First-principles data

crystal & space group & system & method & remark & result \\
\hline
individual Ga atom on the (110) surface of Ta & - & - & r2SCAN+rVV10 & this method missed its lab check on metal adatoms & adsorption energy from the free atom (negative if bound) -3.696 eV \\
reaction Hf(NH2)CpCl* → HfCp(NH)Cl* + H* on Hf/N-terminated HfN(100) & - & - & r2SCAN+rVV10//rev-vdW-DF2 & this method puts whole depositions too far uphill & reaction energy (each species adsorbed separately) -0.56 eV \\
gallium zinc oxide (amorphous, 1 Ga per 5 Zn) & - & Zn atom (bonded to 4 O; 3.10 Å from the defect) at an O vacancy with one H 2.3 Å away (charge -1; as H on metal; the missing O was bonded to 2 Ga and 1 Zn; the metals nearest to the vacant site are Ga at 1.6 Å, Ga at 1.8 Å, Zn at 2.5 Å, Zn at 2.9 Å and Zn at 3.3 Å) & DFT (r2SCAN) & such values missed their lab check; a learned potential made the glass; metals trap two of the electrons, and in HSE06 such forms are almost never as stable as charge +1 & quadrupole coupling C_Q of ⁶⁷Zn -7.8 MHz; field-gradient asymmetry η 0.89 \\
surface reaction O2(a) → 2 O(a) on ruthenium (0001) precovered with 3.1 Me-amd per square nanometre & - & 1.59 nm² cell, Me-amd: N,N'-dimethylacetamidinate & harmonic transition-state theory on rev-vdW-DF2 & this method missed its lab check on clean surfaces' barriers & log10 of the forward rate constant in s⁻¹ (200 °C) 12.6; log10 of the forward rate constant in s⁻¹ (300 °C) 12.7; log10 of the forward rate constant in s⁻¹ (400 °C) 12.8; log10 of the backward rate constant in s⁻¹ (300 °C, per site at unit coverages) -17.2 \\
a-ZrO2/a-Al2O3 stack & - & O vacancy (charge 0; 4.1 Å into the amorphous ZrO2 from the interface; nearest its centre are O at 1.7 Å, O at 2.1 Å and O at 2.1 Å) in a stack & PBEsol on HSE06 geometries & atoms' shifts narrowly missed their lab check; one small model of the interface; includes a wider rearrangement of the stack & initial-state O 1s binding-energy shift caused by the defect (one atom 1.7 Å from the defect's centre) 0.06 eV; initial-state O 1s binding-energy shift caused by the defect (one atom 2.1 Å from the defect's centre, the lower in value of 2 sorts there) 0.00 eV; initial-state O 1s binding-energy shift caused by the defect (one atom 2.1 Å from the defect's centre, the higher in value of 2 sorts there) 0.44 eV; initial-state Zr 3d binding-energy shift caused by the defect (one atom 2.2 Å from the defect's centre) -0.08 eV; initial-state Zr 3d binding-energy shift caused by the defect (one atom 2.4 Å from the defect's centre) -0.52 eV; initial-state Zr 3d binding-energy shift caused by the defect (one atom 2.5 Å from the defect's centre) 0.33 eV \\
tetragonal strontium titanate & I4/mcm & Ni on the Ti site, charge -1, spin 1/2, about C1 symmetry, nucleus: O with 1 Ni at 1.90 Å, 1 Ti at 1.99 Å and 4 Sr at 2.65 to 2.77 Å, 1.9 Å from the atom with the most spin & PBEsol on HSE06 geometries & some of the distortion may be the host's own & isotropic ¹⁷O hyperfine coupling a -11.7 MHz; axial ¹⁷O hyperfine coupling b (A∥ = a + 2b) -1.19 MHz; quadrupole coupling eQVzz/h of ¹⁷O -6.05 MHz; net spin on the atom (in its Voronoi cell) 0.000 electrons \\
cubic yttrium oxide & Ia-3 & Al-H pair (Al_Y–H_i), charge +2, spin 1/2, on the Y site with 6 O at a mean 2.28 Å, about C1 symmetry, nucleus: Al with 4 O at 1.80 to 1.82 Å, part of the defect, 3.09 Å from the atom with the most spin & DD-PBE0 on HSE06 geometries & - & net spin on the atom (in its Voronoi cell) -0.005 electrons \\
non-crystalline InGaZnO4 formed by cooling at 3 kelvin per picosecond & - & O atom (bonded to 2 In, 1 Ga and 1 Zn; 3.24 Å from the defect) at an O vacancy (charge 0; the missing O was bonded to 1 In, 1 Ga and 1 Zn; nearest metals Zn at 1.5 Å, In at 1.6 Å, Ga at 2.6 Å, Ga at 3.3 Å and In at 3.7 Å) & LAK on r2SCAN geometries & such values missed their lab check; a learned potential made the glass & quadrupole coupling C_Q of ¹⁷O 1.79 MHz \\